First-principles data

Task: estimate the AM05 result for niobium(IV) oxide (NbO2) (I4_1/amd) ((001) in-plane biaxial strain of -3%).
Answer: near-Fermi-level density of states (DOS, window half-width ≈ 0.2 eV) 0.207 states/eV per atom

Q: What does HLE17 give for Re2Ir3Zn (P4/mmm)?
A: The near-Fermi-level density of states (DOS, window half-width ≈ 0.2 eV) is 0.755 states/eV per atom.

Q: What does WC give for tetragonal molybdenum digermanide ((100) in-plane biaxial strain of +1.2%)?
A: The near-Fermi-level density of states (DOS, window half-width ≈ 0.2 eV) is 0.275 states/eV per atom, the average vF is 3.942 10⁵ m/s, the strain energy is 4.852 meV per atom and the mean biaxial stress (tension positive) is 4.066 GPa.

Q: What does DFT-r2SCAN give for ZrRuCoAl (F-43m)?
A: The near-Fermi-level density of states (DOS, window half-width ≈ 0.2 eV) is 0.079 states/eV per atom, the VRH shear modulus G is 107.9 GPa, the Young's modulus (Voigt–Reuss–Hill average) is 273.0 GPa, the elastic stiffness constant C11 is 333.9 GPa, the elastic stiffness constant C12 is 131.1 GPa and the elastic stiffness constant C13 is 116.4 GPa.

Task: estimate the DFT-HSE06 result for Pd2CuSn (P4/mmm) (P = 2 GPa).
Answer: near-Fermi-level density of states (DOS, window half-width ≈ 0.2 eV) 0.336 states/eV per atom and average vF 8.291 10⁵ m/s

Q: What does SCAN give for HfNb2In (P4/mmm)?
A: The near-Fermi-level density of states (DOS, window half-width ≈ 0.2 eV) is 0.918 states/eV per atom.

Q: What does DFT-r2SCAN give for CeFe3B2 (P6/mmm) (remark: doubtful: it relaxed to a cell whose proportions differ from the given one's by over 8%)?
A: The near-Fermi-level density of states (DOS, window half-width ≈ 0.2 eV) is 0.882 states/eV per atom, the spin polarization around the Fermi energy is -67.15 % and the largest single-site spin moment (m_max) is 1.694 μB.

Q: What does DFT-PBEsol give for RuCoCuAl (P4mm) (applied [001]–[110] shear of +1.5%)?
A: The near-Fermi-level density of states (DOS, window half-width ≈ 0.2 eV) is 1.169 states/eV per atom, the average vF is 2.591 10⁵ m/s, the spin polarization around the Fermi energy is -38.55 %, the largest single-site spin moment (m_max) is 1.055 μB, the strain energy is 1.286 meV per atom and the shear component of the stress tensor is 2.276 GPa.

Task: estimate the WC result for Y5LiIn4 (P4/mmm).
Answer: near-Fermi-level density of states (DOS, window half-width ≈ 0.2 eV) 0.741 states/eV per atom

Q: What does DFT-HSE06 give for NaCu2AsSe4 (P-42m) (lattice parameters set to AgCu2AsSe4 values)?
A: The near-Fermi-level density of states (DOS, window half-width ≈ 0.2 eV) is 0.227 states/eV per atom.

Task: estimate the WC result for In2Au4SbAs (I4/mmm) (remark: doubtful).
Answer: near-Fermi-level density of states (DOS, window half-width ≈ 0.2 eV) 0.446 states/eV per atom

Task: estimate the DFT-PBEsol result for B2 RuAl (Pm-3m) (+1.5% shear strain between [001] and [110]).
Answer: near-Fermi-level density of states (DOS, window half-width ≈ 0.2 eV) 0.780 states/eV per atom, average vF 5.642 10⁵ m/s, strain energy 1.286 meV per atom and shear component of the stress tensor 2.087 GPa

Task: estimate the DFT-r2SCAN result for Rh3Zn2Sb (P-3m1).
Answer: near-Fermi-level density of states (DOS, window half-width ≈ 0.2 eV) 0.531 states/eV per atom

Q: What does rMS-RPBEl give for Mn3N (P6_322)?
A: The near-Fermi-level density of states (DOS, window half-width ≈ 0.2 eV) is 0.526 states/eV per atom, the spin polarization around the Fermi energy is 9.73 % and the largest single-site spin moment (m_max) is 2.982 μB.

Task: estimate the DFT-PBEsol result for KScPb2O6 (P4/mmm) (P = 6 GPa).
Answer: near-Fermi-level density of states (DOS, window half-width ≈ 0.2 eV) 0.114 states/eV per atom

Q: What does DFT-HSE06 give for Mg2PdH4 (I4/mmm)?
A: The near-Fermi-level density of states (DOS, window half-width ≈ 0.2 eV) is 0.073 states/eV per atom.